DFT results

Within r2SCAN, N diffusion along the bcc Mo Σ5[001](210) STGB (remark: this method missed its lab check) is found to have a ΔE for moving the solute from its most stable bulk Mo site to the segregation site (negative = downhill) of -2.26 eV.